Simulation summary

## orthorhombic MnGdTlS3 (Cmcm, no. 63)
r²SCAN+rVV10 results
modulus of the Gd atomic spin moment with SO coupling: 6.94 μB
modulus of the Mn atomic spin moment with SO coupling: 3.97 μB

## orthorhombic AgPt2Ca2 (Immm, no. 71)
r2SCAN results
plasma energy ħω_p: 4.55 eV
root-mean-square Fermi velocity: 7.31 ×10⁵ m/s
ρ0 × λ: 18.8 ×10⁻¹⁶ Ω m²
minimum plasma frequency: 3.76 eV
maximum plasma frequency: 5.52 eV
product of resistivity and electron mean free path along the most favourable axis: 13.9 ×10⁻¹⁶ Ω m²